Simulation summary

| compound | space group | functional | result |
|---|---|---|---|
| tetragonal Co3NiCu3 intermetallic | I4mm | PET-OMat-S (machine-learned potential) | arithmetic mean of the Voigt and Reuss shear moduli 71.30 GPa; isotropic Young's modulus in the Voigt–Reuss–Hill (VRH) scheme 187.3 GPa; elastic stiffness constant C11 288.2 GPa; elastic stiffness constant C12 76.01 GPa; elastic stiffness constant C13 141.7 GPa; elastic stiffness constant C33 213.1 GPa |
| monoclinic KV2Br5Cl | Cm | SevenNet-0 (machine-learned potential) | arithmetic mean of the Voigt and Reuss shear moduli 5.34 GPa; isotropic Young's modulus in the Voigt–Reuss–Hill (VRH) scheme 14.31 GPa; ω_max(Γ) of the simulation cell 245.0 cm^-1; formation energy referenced to the P-31m phases of KV2Cl6 and KV2Br6 0.485 meV/atom; Hill-averaged Poisson ratio 0.341; aggregate compressional wave velocity VP 2.569 km s⁻¹ |